Computed values

Task: estimate the CHGNet 0.3.0+D3(BJ) (machine-learned potential) result for ScIn2GaN4 (space group #65) (+2.4% biaxial strain in the (001) plane, other dimensions held).
Answer: energy relative to the unstrained structure 11.34 meV/atom and direction-averaged in-plane stress σip (positive for tension) 5.877 GPa

Q: What does DFT-PBEsol give for LiNbO3-type ZnGeO3 (-1% biaxial strain in the (0001) plane)?
A: The calculated lowest direct bandgap is 1.718 eV.